Computed values

We ran MACE-MPA-0 (machine-learned potential) on Y₄AsBiSb₂ (Cmmm) ((001) biaxial strain, ε = -1.2%) and found that its strain energy is 3.044 meV per atom and its ⟨σ∥⟩ (tension positive) is -1.422 GPa.